BiCu3Cr4O12 (Im-3) was studied in r2SCAN+U, where its imaginary part of the dielectric constant due to interband transitions at 3 eV equals 4.0 and its imaginary part of the dielectric constant due to interband transitions at 5 eV equals 6.9.
Within DFT-r2SCAN, rhombohedral EuNi12B6 (R-3m, No. 166) is found to have an imaginary part of the dielectric constant due to interband transitions at 0.5 eV of 89, an imaginary part of the dielectric constant due to interband transitions at 0.75 eV of 57, an imaginary part of the dielectric constant due to interband transitions at 1 eV of 43, an imaginary part of the dielectric constant due to interband transitions at 1.25 eV of 27, an imaginary part of the dielectric constant due to interband transitions at 1.5 eV of 24 and an imaginary part of the dielectric constant due to interband transitions at 2 eV of 17.
hexagonal SrAuAl (P63/mmc, No. 194) was studied in DFT-r2SCAN, where its imaginary part of the dielectric constant due to interband transitions at 0.5 eV equals 46, its imaginary part of the dielectric constant due to interband transitions at 0.75 eV equals 12, its imaginary part of the dielectric constant due to interband transitions at 1 eV equals 7.1, its imaginary part of the dielectric constant due to interband transitions at 1.25 eV equals 15, its imaginary part of the dielectric constant due to interband transitions at 1.5 eV equals 15 and its imaginary part of the dielectric constant due to interband transitions at 2 eV equals 6.8.
tetragonal Mg8Zr (I4/mmm, No. 139) was studied in DFT-r2SCAN, where its imaginary part of the dielectric constant due to interband transitions at 0.5 eV equals 74, its imaginary part of the dielectric constant due to interband transitions at 0.75 eV equals 62, its imaginary part of the dielectric constant due to interband transitions at 1 eV equals 51, its imaginary part of the dielectric constant due to interband transitions at 1.25 eV equals 52, its imaginary part of the dielectric constant due to interband transitions at 1.5 eV equals 45 and its imaginary part of the dielectric constant due to interband transitions at 2 eV equals 32.
Within DFT-r2SCAN, tetragonal MgAg7In2Sn2 (I4/mmm, No. 139) is found to have an imaginary part of the dielectric constant due to interband transitions at 0.5 eV of 133, an imaginary part of the dielectric constant due to interband transitions at 0.75 eV of 112, an imaginary part of the dielectric constant due to interband transitions at 1 eV of 71, an imaginary part of the dielectric constant due to interband transitions at 1.25 eV of 40, an imaginary part of the dielectric constant due to interband transitions at 1.5 eV of 25 and an imaginary part of the dielectric constant due to interband transitions at 2 eV of 14.
Within DFT-r2SCAN, orthorhombic Ba3Si5 (Cmcm, No. 63) is found to have an imaginary part of the dielectric constant due to interband transitions at 3 eV of 10 and an imaginary part of the dielectric constant due to interband transitions at 5 eV of 9.6.
cubic NiPtCuGa (F-43m, No. 216) was studied in DFT-r2SCAN, where its imaginary part of the dielectric constant due to interband transitions at 0.5 eV equals 42, its imaginary part of the dielectric constant due to interband transitions at 0.75 eV equals 18, its imaginary part of the dielectric constant due to interband transitions at 1 eV equals 18, its imaginary part of the dielectric constant due to interband transitions at 1.25 eV equals 19, its imaginary part of the dielectric constant due to interband transitions at 1.5 eV equals 17 and its imaginary part of the dielectric constant due to interband transitions at 2 eV equals 15.
Within DFT-r2SCAN, tetragonal Ta4CuSi (I422, No. 97) is found to have an imaginary part of the dielectric constant due to interband transitions at 0.5 eV of 44, an imaginary part of the dielectric constant due to interband transitions at 0.75 eV of 48, an imaginary part of the dielectric constant due to interband transitions at 1 eV of 30, an imaginary part of the dielectric constant due to interband transitions at 1.25 eV of 32, an imaginary part of the dielectric constant due to interband transitions at 1.5 eV of 27 and an imaginary part of the dielectric constant due to interband transitions at 2 eV of 19.
Within DFT-r2SCAN, tetragonal Ag5ZnSn (P4/mmm, No. 123) is found to have an imaginary part of the dielectric constant due to interband transitions at 3 eV of 9.2 and an imaginary part of the dielectric constant due to interband transitions at 5 eV of 4.3.
Within r2SCAN+rVV10, Nb2NiSe4S2 (C2/m) is found to have an imaginary part of the dielectric constant due to interband transitions at 0.5 eV of 9.0, an imaginary part of the dielectric constant due to interband transitions at 0.75 eV of 5.8, an imaginary part of the dielectric constant due to interband transitions at 1 eV of 4.6, an imaginary part of the dielectric constant due to interband transitions at 1.25 eV of 8.0, an imaginary part of the dielectric constant due to interband transitions at 1.5 eV of 6.6 and an imaginary part of the dielectric constant due to interband transitions at 2 eV of 9.6.
Within r2SCAN+rVV10, orthorhombic Sr2BiSb2 (Immm, No. 71) is found to have an imaginary part of the dielectric constant due to interband transitions at 3 eV of 13 and an imaginary part of the dielectric constant due to interband transitions at 5 eV of 7.3.
SrPt2Al3 (C2/m) was studied in DFT-r2SCAN, where its imaginary part of the dielectric constant due to interband transitions at 0.5 eV equals 115, its imaginary part of the dielectric constant due to interband transitions at 0.75 eV equals 69, its imaginary part of the dielectric constant due to interband transitions at 1 eV equals 46, its imaginary part of the dielectric constant due to interband transitions at 1.25 eV equals 32, its imaginary part of the dielectric constant due to interband transitions at 1.5 eV equals 20 and its imaginary part of the dielectric constant due to interband transitions at 2 eV equals 11.
tetragonal KIr2As2 (I4/mmm, No. 139) was studied in DFT-r2SCAN, where its imaginary part of the dielectric constant due to interband transitions at 3 eV equals 12 and its imaginary part of the dielectric constant due to interband transitions at 5 eV equals 5.2.
Within DFT-r2SCAN, tetragonal PtInSi (P4/nmm, No. 129) is found to have an imaginary part of the dielectric constant due to interband transitions at 0.5 eV of 51, an imaginary part of the dielectric constant due to interband transitions at 0.75 eV of 30, an imaginary part of the dielectric constant due to interband transitions at 1 eV of 24, an imaginary part of the dielectric constant due to interband transitions at 1.25 eV of 18, an imaginary part of the dielectric constant due to interband transitions at 1.5 eV of 11 and an imaginary part of the dielectric constant due to interband transitions at 2 eV of 8.9.
Within DFT-r2SCAN, cubic Fe15Ni (Pm-3m, No. 221) is found to have an imaginary part of the dielectric constant due to interband transitions at 3 eV of 14 and an imaginary part of the dielectric constant due to interband transitions at 5 eV of 6.5.
Within r2SCAN+rVV10, tetragonal K8CaSe6 (I-42m, No. 121) is found to have an imaginary part of the dielectric constant due to interband transitions at 3 eV of 0.01 and an imaginary part of the dielectric constant due to interband transitions at 5 eV of 4.8.
rhombohedral Sc2MgPd4Zn (R-3m, No. 166) was studied in DFT-r2SCAN, where its imaginary part of the dielectric constant due to interband transitions at 3 eV equals 8.2 and its imaginary part of the dielectric constant due to interband transitions at 5 eV equals 8.6.
tetragonal Zr2TiAg (P4/mmm, No. 123) was studied in DFT-r2SCAN, where its imaginary part of the dielectric constant due to interband transitions at 0.5 eV equals 58, its imaginary part of the dielectric constant due to interband transitions at 0.75 eV equals 40, its imaginary part of the dielectric constant due to interband transitions at 1 eV equals 37, its imaginary part of the dielectric constant due to interband transitions at 1.25 eV equals 53, its imaginary part of the dielectric constant due to interband transitions at 1.5 eV equals 50 and its imaginary part of the dielectric constant due to interband transitions at 2 eV equals 25.
Within DFT-r2SCAN, orthorhombic ZrTaGa (Fmmm, No. 69) is found to have an imaginary part of the dielectric constant due to interband transitions at 0.5 eV of 46, an imaginary part of the dielectric constant due to interband transitions at 0.75 eV of 38, an imaginary part of the dielectric constant due to interband transitions at 1 eV of 36, an imaginary part of the dielectric constant due to interband transitions at 1.25 eV of 27, an imaginary part of the dielectric constant due to interband transitions at 1.5 eV of 26 and an imaginary part of the dielectric constant due to interband transitions at 2 eV of 20.
orthorhombic La6AgGa5 (Immm, No. 71) was studied in DFT-r2SCAN, where its imaginary part of the dielectric constant due to interband transitions at 3 eV equals 10 and its imaginary part of the dielectric constant due to interband transitions at 5 eV equals 7.3.
Within DFT-r2SCAN, tetragonal LaCu2Si2 (I4/mmm, No. 139) is found to have an imaginary part of the dielectric constant due to interband transitions at 0.5 eV of 13, an imaginary part of the dielectric constant due to interband transitions at 0.75 eV of 18, an imaginary part of the dielectric constant due to interband transitions at 1 eV of 15, an imaginary part of the dielectric constant due to interband transitions at 1.25 eV of 19, an imaginary part of the dielectric constant due to interband transitions at 1.5 eV of 19 and an imaginary part of the dielectric constant due to interband transitions at 2 eV of 16.
rhombohedral YHfN2 (R-3m, No. 166) was studied in DFT-r2SCAN, where its imaginary part of the dielectric constant due to interband transitions at 0.5 eV equals 21, its imaginary part of the dielectric constant due to interband transitions at 0.75 eV equals 8.1, its imaginary part of the dielectric constant due to interband transitions at 1 eV equals 3.0, its imaginary part of the dielectric constant due to interband transitions at 1.25 eV equals 1.6, its imaginary part of the dielectric constant due to interband transitions at 1.5 eV equals 1.0 and its imaginary part of the dielectric constant due to interband transitions at 2 eV equals 0.50.
hexagonal ScNi7 (P-6m2, No. 187) was studied in DFT-r2SCAN, where its imaginary part of the dielectric constant due to interband transitions at 3 eV equals 15 and its imaginary part of the dielectric constant due to interband transitions at 5 eV equals 11.
Within DFT-r2SCAN, Sr2MgCu2 (Immm) is found to have an imaginary part of the dielectric constant due to interband transitions at 3 eV of 4.1 and an imaginary part of the dielectric constant due to interband transitions at 5 eV of 2.5.
Within DFT-r2SCAN, tetragonal Sr2PdPt3Al4 (P-4m2, No. 115) is found to have an imaginary part of the dielectric constant due to interband transitions at 3 eV of 4.7 and an imaginary part of the dielectric constant due to interband transitions at 5 eV of 4.7.
Within DFT-r2SCAN, Ca3Hf2ZrAs6 (C2/m) is found to have an imaginary part of the dielectric constant due to interband transitions at 3 eV of 6.4 and an imaginary part of the dielectric constant due to interband transitions at 5 eV of 11.
hexagonal ZrTiCS (P-6m2, No. 187) was studied in DFT-r2SCAN, where its imaginary part of the dielectric constant due to interband transitions at 3 eV equals 9.9 and its imaginary part of the dielectric constant due to interband transitions at 5 eV equals 12.
hexagonal NpB2 (P6/mmm, No. 191) was studied in DFT-r2SCAN, where its imaginary part of the dielectric constant due to interband transitions at 0.5 eV equals 53, its imaginary part of the dielectric constant due to interband transitions at 0.75 eV equals 38, its imaginary part of the dielectric constant due to interband transitions at 1 eV equals 36, its imaginary part of the dielectric constant due to interband transitions at 1.25 eV equals 35, its imaginary part of the dielectric constant due to interband transitions at 1.5 eV equals 27 and its imaginary part of the dielectric constant due to interband transitions at 2 eV equals 26.
Within DFT-r2SCAN, Sr2Pd6GaP (R-3m) is found to have an imaginary part of the dielectric constant due to interband transitions at 0.5 eV of 52, an imaginary part of the dielectric constant due to interband transitions at 0.75 eV of 55, an imaginary part of the dielectric constant due to interband transitions at 1 eV of 35, an imaginary part of the dielectric constant due to interband transitions at 1.25 eV of 26, an imaginary part of the dielectric constant due to interband transitions at 1.5 eV of 19 and an imaginary part of the dielectric constant due to interband transitions at 2 eV of 16.
hexagonal Mg2Zr3Au3 (P63/mcm, No. 193) was studied in DFT-r2SCAN, where its imaginary part of the dielectric constant due to interband transitions at 0.5 eV equals 67, its imaginary part of the dielectric constant due to interband transitions at 0.75 eV equals 54, its imaginary part of the dielectric constant due to interband transitions at 1 eV equals 37, its imaginary part of the dielectric constant due to interband transitions at 1.25 eV equals 30, its imaginary part of the dielectric constant due to interband transitions at 1.5 eV equals 30 and its imaginary part of the dielectric constant due to interband transitions at 2 eV equals 27.
orthorhombic Ti5NbRh6 (Immm, No. 71) was studied in DFT-r2SCAN, where its imaginary part of the dielectric constant due to interband transitions at 0.5 eV equals 55, its imaginary part of the dielectric constant due to interband transitions at 0.75 eV equals 38, its imaginary part of the dielectric constant due to interband transitions at 1 eV equals 58, its imaginary part of the dielectric constant due to interband transitions at 1.25 eV equals 51, its imaginary part of the dielectric constant due to interband transitions at 1.5 eV equals 39 and its imaginary part of the dielectric constant due to interband transitions at 2 eV equals 26.
trigonal Ca2Pt7Si12 (P-3, No. 147) was studied in DFT-r2SCAN, where its imaginary part of the dielectric constant due to interband transitions at 3 eV equals 15 and its imaginary part of the dielectric constant due to interband transitions at 5 eV equals 9.3.